Computed values

| Crystal | Symmetry | System | Method | Result |
|---|---|---|---|---|
| WMn4Al | F-43m | Fe substituting for Mn, 1 in 16 | r²SCAN | density of electronic states g(E) within roughly 0.4 eV on either side of the Fermi level 0.741 states/eV per atom; spin polarization around the Fermi energy 45.93 %; maximum local spin moment 1.841 μ_B |
| Cd5Zn5S8Te2 | P1, no. 1 | substitutional Sb on the Cd site (site 5 of 5), 1-in-10 replacement | r²SCAN | substitutional energy 2.85 eV |